Computed values

Crystal; Symmetry; Case; Method; Remark; Result
orthorhombic ZrNiSi; Pnma, No. 62; r2SCAN structure, axes b < a < c; hybrid DFT (HSE06); -; "areal ballistic conductance for transport normal to the (001) plane 0.0538 ×10¹⁵ S/m²; areal ballistic conductance for transport normal to the (100) plane 0.0434 ×10¹⁵ S/m²; areal ballistic conductance for transport normal to the (010) plane 0.0708 ×10¹⁵ S/m²; areal ballistic conductance for transport normal to the (110) plane 0.0669 ×10¹⁵ S/m²; areal ballistic conductance for transport normal to the (101) plane 0.0519 ×10¹⁵ S/m²; areal ballistic conductance for transport normal to the (011) plane 0.0687 ×10¹⁵ S/m²"
[Cd(HO2)(H2O)5]+ in aqueous media; -; "octahedral, singlet, ligand bound by 1 O, protonated at O; ligand, in any protonation state: peroxide"; B3LYP-D4/C-PCM with no outer waters; a structure keeps a stray imaginary mode; largest harmonic vibrational wave number ν̃ 3831 cm^-1